DFT results

Crystal, Space group, System, Theory, Remark, Result
Li2PtH6, Fm-3m, "(111) surface, 11.4 Å film", HSE, -, film thickness measured between the outermost atomic centers 9.677 Å; min. internuclear distance 1.623 Å
tetragonal intermetallic Ti3Au4Al, I4/mmm, -, PBEsol+SOC, -, D(E) averaged from about 0.2 eV below to about 0.2 eV above EF 0.781 states/eV per atom; maximum spin magnetic moment on a single atom 0.630 Bohr magnetons; maximum absolute site-resolved orbital moment m_orb 0.024 Bohr magnetons
cubic Rb2SeCl6, Fm-3m, -, HSE, -, calculated largest spacing between adjacent energy levels near the Fermi level 3.290 eV; calculated HOMO-LUMO gap 3.290 eV
monoclinic intermetallic Ta5Mo (100) surface, C2/m, 9.8 Å film, r²SCAN, -, mean distance to the closest neighbouring atom 2.729 Å; film thickness measured between the outermost atomic centers 7.830 Å; min. internuclear distance 2.677 Å
monoclinic magnesium cadmium zinc telluride (Mg2CdZnTe4), Cm, -, DFT-LDA, -, mean atomic volume 31.7 Å^3/atom
Cu2Al4AsPSe4, C222, -, r²SCAN, -, average distance from P to its 4 nearest neighbors 2.372 Å
triclinic Ca2Ni2OF11, P1, far pair, MACE-MPA-0 (machine-learned potential), -, pair interaction energy E_int (negative values indicate attraction) 0.008 eV
FeAl2, Fddd, "Rh substituting for Fe, 1 in 16", DFT-LDA, doubtful: it includes the strain energy of another functional's geometry, substitutional energy -0.02 eV
monoclinic Ga2S3, -, "Sb-on-S substitution (Sb_{S}) (site 1 of 3), 1 in 24", r2SCAN+D4, -, net magnetic moment of the simulation cell (spin only) 1 Bohr magnetons; maximum spin magnetic moment on a single atom 0.311 Bohr magnetons
hexagonal TiMoCN, P63mc, "neutral Mo-on-Ti antisite defect (Mo_{Ti}), 32-atom cell, from the pure elements", DFT-LDA, doubtful: it includes the strain energy of another functional's geometry, formation energy E_f 0.56 eV
tetragonal intermetallic Ir2CuZn5, I4/mmm, "Pd-on-Ir substitution (Pd_{Ir}), 1 in 8", r²SCAN, -, unit cell dimension a 5.354 Å; lattice constant c 7.445 Å; average distance from the impurity site to the 12 nearest atoms 2.682 Å; relative variation of the volume per atom 0.344 %
hexagonal intermetallic Ru4Pt (10-10) surface, P63/mmc, 4.7 Å film, HSE, -, calculated VBM–CBM gap 0.00 eV
NaCl-type NpP, -, "Se-on-P substitution (Se_{P}), 12.5% Se", BEEF-vdW, -, D(E) averaged from about 0.4 eV below to about 0.4 eV above EF 2.562 states/eV per atom; spin polarisation near the Fermi level 87.84 %; net magnetic moment of the simulation cell (spin only) 31.01 Bohr magnetons; maximum spin magnetic moment on a single atom 3.700 Bohr magnetons
trigonal intermetallic InSnBi (11-20) surface, P3m1, 3.4 Å film, GGA-PBEsol, -, work function 4.12 eV
monoclinic Sn3Si3N8, C2, "neutral missing Sn atom (v_{Sn}) (site 2 of 2), 28-atom cell, from the pure elements", r²SCAN, -, formation energy E_f 7.38 eV
trigonal tantalum niobium nitride (TaNb2N3), P-3m1, "Zr-on-Nb substitution (Zr_{Nb}) (site 1 of 2), 1 in 16", PET-OMat-S (machine-learned potential), -, substitutional energy -1.42 eV